First-principles data

Ra₃MnTa₂O₉ (P3̄m1); r²SCAN+U; Mn 3d PDOS per atom integrated over occupied states 5.2; occupied Mn 3d band centre relative to the VBM -2.17 eV; Ta 5d PDOS per atom integrated over occupied states 2.4; occupied Ta 5d band centre relative to the VBM -4.05 eV; O 2p PDOS per atom integrated over occupied states 5.1; occupied O 2p band centre relative to the VBM -2.71 eV
monoclinic neodymium aluminum borate (C2/c); DFT (r2SCAN); O 2p PDOS per atom integrated over occupied states 5.0; occupied O 2p band centre relative to the VBM -3.02 eV